Calculated properties

YFePdSi2 [I-4m2], neutral Pd vacancy, 25-atom cell, from the pure elements
functional: HSE06
remark: doubtful: it includes the strain energy of another functional's geometry
defect formation energy: 2.64 eV

orthorhombic BaSrMgAs2 [Cmc2_1, no. 36], (010) facet, 17.3 Å slab
functional: HISS+SOC
ionization potential: 3.08 eV